rev-vdW-DF2 on r2SCAN+rVV10 geometries gives the reaction Si-H + HCl → Si-Cl + H2 of one molecule with one Si-H bond in amorphous hydrogenated silicon carbide (a-SiC:H) containing 42 at.% hydrogen (Si40C44H60 model) (lowest value found among bonds of this type) (remark: the same calculation in r2SCAN+rVV10 missed its lab check on reaction energies; the glass is a bond-switching model) a reaction energy (from the free gas and the empty glass, with the by-product removed to the gas, negative if favourable) of -1.09 eV.
r2SCAN+rVV10 gives the reaction RuCpEt(CO)2 → Ru(C5H5)Et(CO)* + CO* (RuCpEt(CO)2 = dicarbonyl(cyclopentadienyl)(ethyl)ruthenium) on bare TiSi2(001) in the C54 phase (1.57 nm² of surface per supercell) (remark: not checked against measurements; other bonds change too; the slab has a lower form) a reaction energy (from the separated reactants to the adsorbed products) of -2.83 eV.
r2SCAN+rVV10 gives the reaction Si-O + H2S → Si-SH + H-O of one molecule with one Si-O bond in vitreous SiO2 (scission of a representative 1.62 Å bond, with 4 O around the attacked silicon and 2 Si subtending 142° at the leaving oxygen) (remark: this method missed its lab check on reaction energies; a learned potential made the glass) a reaction energy (from the free gas and the empty glass, negative if favourable) of 1.47 eV.
PBE0-D3(BJ) on r2SCAN+rVV10 geometries predicts that the reaction Si-CH3 + HF → Si-F + CH4 of one molecule with one Si-CH3 bond in OSG network (SiCOH) of composition Si30C10O55H30 with a third as many CH3 groups as silicon atoms (at a typical Si–C linkage of 1.83 Å, target Si bonded to 3 O and 1 C, leaving C to 3 H and 1 Si, with Si–C–X angles of 110°, 110° and 112°) (remark: the same calculation in r2SCAN+rVV10 missed its lab check on reaction energies; the glass is a bond-switching model) has a reaction energy (from the free gas and the empty glass, with the by-product removed to the gas, negative if favourable) of -1.36 eV.
r2SCAN+rVV10//rev-vdW-DF2 predicts that the reaction Ir(C2H4)* → Ir* + C2H4* on Ir(111) precovered with 3.9 I per nm² (1.03 nm² cell) (remark: this method puts whole depositions too far uphill) has a reaction energy (each species adsorbed separately) of 0.60 eV.
optB88-vdW//rev-vdW-DF2 predicts that H* + WBr5* → HBr* + WBr4* on Si-terminated tetragonal WSi2(112) (remark: this method puts whole depositions too far uphill; the surface itself rearranges) has a reaction energy (each species adsorbed separately) of 1.27 eV.
optB88-vdW//rev-vdW-DF2 predicts that bond cleavage in SiBrN(CH3)2* yielding N(CH3)2* and SiBr* on a hexagonal MoSi2(10-11) surface terminated by Si atoms (remark: not checked against measurements) has a reaction energy (each species adsorbed separately) of 0.00 eV.
rev-vdW-DF2//r2SCAN+rVV10 predicts that the reaction N (adatom) + Ge (top layer) → N (top layer) + Ge (adatom) (an adatom's exchange into the top layer) on clean Ge(001)-(2×1) (slab model with a 2.56 nm² lateral cell) (remark: not checked against measurements; its electronic state is in doubt) has a reaction energy (to the product, at the best site found) of -0.20 eV.
rev-vdW-DF2 predicts that the reaction Al(CH3)2Cl(a) → Al(CH3)2(a) + Cl(a) on Al-terminated γ-TiAl(110) (remark: this method puts whole depositions too far uphill) has a reaction energy (each species adsorbed separately) of 0.38 eV.
rev-vdW-DF2 gives cyclo[C(CH(CH3)2)CH(O)CHC(CH3)CHCH]_ad + O_ad → cyclo[C(CH(CH3)2)CH(O)CHC(CH2)CHCH]_ad + OH_ad on the (0001) surface of Ru (remark: not checked against measurements) a reaction energy (each species adsorbed separately) of 0.10 eV.
rev-vdW-DF2 gives the reaction Mo(CH2CHCH2)(Cp)* → Mo(CH2CHCH2)* + (Cp)* on Mo(110) (remark: this method puts whole depositions too far uphill) a reaction energy (each species adsorbed separately) of -0.17 eV.
RPBE//rev-vdW-DF2 gives the reaction CH2NH* → CH2* + NH* on Sc/Si-terminated ScSi(010) (axes c < a < b) (remark: not checked against measurements; the program warned about an electronic state) a reaction energy (each species adsorbed separately) of 0.22 eV.
rev-vdW-DF2 gives the reaction dmap* → CH3N(CH3)CH2C(CH3)O* + H* on Si-terminated NiSi2(111) (dmap: 1-dimethylamino-2-propoxide) (remark: not checked against measurements) a reaction energy (each species adsorbed separately) of 0.61 eV.
r2SCAN+rVV10 predicts that the etch step (*Ge)2GeCl2 → the surface without it + GeCl2(g) (GeCl2 leaving; once the site has reacted with 1 HCl) on (2×1)-reconstructed Ge(100) carrying one Cl on every dimer atom (periodic surface cell, 1.28 nm² in area) (remark: not checked against measurements; includes the strain of a crowded layer) has a reaction energy (to the adsorbed products, before desorption) of 1.19 eV.
r2SCAN+rVV10 gives the reaction RuO4 → RuO3* + O* at a full inhibitor layer of 1,2,4-triazole (bound by triazole → C2H2N3* + ½ H2; 5.6 per nm²) on pristine TiN(100) (1.78 nm² of surface per supercell) (remark: not checked against measurements) a reaction energy (from the separated reactants to the adsorbed products) of -2.01 eV.
ωB97M-V//r2SCAN+rVV10 gives the reaction [C4H11O3Si]* + Mo(CO)6 → [C4H11O3Si]Mo(CO)5* + CO at a full inhibitor layer of butyltrihydroxysilane (bound by Si(nBu)(OH)3 + NH2* → SiC4H11O3* + NH3; 3.4 per nm²) on a-Si3N4 with an areal density of 4.3 per nm² for NH2 and 4.3 per nm² for NH (1.16 nm² of surface per supercell) (remark: not checked against measurements; its edge-sharing tetrahedra may be unusually reactive; one patch of a glass that a learned potential made; the separated products may be too high; the slab has a lower form) a reaction energy (from the separated reactants to the separated products) of 1.08 eV.